First-principles data

At the r²SCAN+rVV10 on r²SCAN geometries level, the recoil ejection of O from the surface of initially bare Ru(10-10), then modified (added O: 4.4 per nm²) (kick along the outward normal to the O atom, which has 3 O-Ru bonds to the surface and is outermost, 0.92 nm² cell at 0 K) (remark: the same calculation in r2SCAN missed its lab check on differences between elements' cohesive energies) shows an energy cost of removing a neutral oxygen atom with all atomic positions fixed of 6.09 eV.

At the HSE06 on r²SCAN geometries level, the recoil ejection of O from the surface of fluorinated monoclinic HfO₂(1̄11) surface with 18.3 F atoms per nm² (O atom 1.84 Å below the topmost atom, with 3 O-Hf bonds to the surface, recoil along the outward surface normal, 1.31 nm² cell, 0 K) (remark: not checked against measurements) shows an energy cost of removing a neutral oxygen atom with all atomic positions fixed of 9.54 eV.

At the RPBE on r²SCAN geometries level, the recoil ejection of Ti from the surface of initially bare TiN(100), then modified (added O: 11.2 per nm²) (kick along the outward normal to the Ti atom, which has 1 Ti-N and 4 Ti-O bonds to the surface and lies 0.42 Å below the highest atom, 0.71 nm² cell at 0 K) (remark: not checked against measurements; the free atom's calculated spin isn't the real one's) shows an energy cost of removing a neutral titanium atom with all atomic positions fixed of 17.23 eV.

According to RPBE on r²SCAN geometries, the recoil ejection of O from the surface of fluorinated bixbyite Y2O3(111), with 9.3 F per nm² (kick along the outward normal to the O atom, which has 3 O-Y bonds to the surface and lies 0.35 Å below the highest atom, 1.94 nm² cell at 0 K) (remark: not checked against measurements) has an energy cost of removing a neutral oxygen atom with all atomic positions fixed of 9.37 eV.

At the HSE06 on r²SCAN geometries level, the recoil ejection of Al from the surface of bare a-Al₂O₃ surface (Al atom 1.23 Å below the topmost atom, with 4 Al-O bonds to the surface, recoil along the outward surface normal, 1.11 nm² cell, 0 K) (remark: not checked against measurements; a learned potential made the glass) shows an energy cost of removing a neutral aluminum atom with all atomic positions fixed of 15.25 eV.

At the PBEsol on r²SCAN geometries level, the recoil ejection of Cl from the surface of amorphous InGaZnO₄ bearing OH, reconstructed and then loaded with 1.7 HCl per square nanometre (T = 0 K, cell area A = 1.16 nm², outward recoil ⊥ surface, outermost Cl bound to 1 surface Ga) (remark: not checked against measurements; a learned potential made the glass) shows an energy cost of removing a neutral chlorine atom with all atomic positions fixed of 4.70 eV.

At the PBEsol on r²SCAN geometries level, the recoil ejection of Si(CH3)3 from the surface of amorphous SiO2 with 2.1 OSiMe3 and 2.1 OH per nm² (kick along the outward normal to the group Si(CH3)3 as a whole, which has 1 Si-O bond to the surface and whose Si lies 2.09 Å below the highest atom, 1.45 nm² cell at 0 K) (remark: not checked against measurements; a learned potential made the glass) shows an energy to remove a neutral Si(CH₃)₃ fragment to infinity without any relaxation of 6.15 eV.

According to RPBE on r²SCAN geometries, the recoil ejection of SiBr from the surface of Si(100)-(2×1), with one Br on each dimer atom (kick along the outward normal to the group SiBr as a whole, which has 3 Si-Si bonds to the surface and whose Si lies 2.10 Å below the highest atom, 1.18 nm² cell at 0 K) (remark: the same calculation in r2SCAN missed its lab check on differences between elements' cohesive energies) has an energy to remove a neutral SiBr fragment to infinity without any relaxation of 5.21 eV.

At the r²SCAN+rVV10 on r²SCAN geometries level, the recoil ejection of SiF2 from the surface of Si0.5Ge0.5(100)-(2×1), with one H on each dimer atom, then modified (H replaced by F: 4.9 per nm²) (kick along the outward normal to the group SiF2 as a whole, which has 2 Si-Si bonds to the surface and whose Si lies 3.01 Å below the highest atom, 1.22 nm² cell at 0 K) (remark: not checked against measurements) shows an energy to remove a neutral SiF₂ fragment to infinity without any relaxation of 3.95 eV.

According to RPBE on r²SCAN geometries, the recoil ejection of Br from the surface of initially adsorbate-free Cu(110) slab with Br added at an areal density of 11.2 nm⁻² (Br atom 2.79 Å below the topmost atom, with 4 Br-Cu bonds to the surface, recoil along the outward surface normal, 0.72 nm² cell, 0 K) (remark: the same calculation in r2SCAN missed its lab check on differences between elements' cohesive energies) has an energy cost of removing a neutral bromine atom with all atomic positions fixed of 2.42 eV.

At the RPBE on r²SCAN geometries level, the recoil ejection of Cu from the surface of clean Cu₂O(111) surface (outward normal impulse on the copper atom, bound to 1 surface oxygen atom and recessed 1.23 Å from the highest atom, 1.24 nm² simulation cell at 0 K) (remark: not checked against measurements) shows an energy cost of removing a neutral copper atom with all atomic positions fixed of 2.44 eV.

At the PBEsol on r²SCAN geometries level, the recoil ejection of MoF from the surface of initially bare Mo(110), then modified (added F: 7.2 per nm²) (kick along the outward normal to the group MoF as a whole with ligands that it shared with its neighbours, which has 10 Mo-Mo, 1 Mo-F and 2 F-Mo bonds to the surface and whose Mo lies 1.40 Å below the highest atom, 0.84 nm² cell at 0 K) (remark: the same calculation in r2SCAN missed its lab check on differences between elements' cohesive energies) shows an energy to remove a neutral MoF fragment to infinity without any relaxation of 10.03 eV.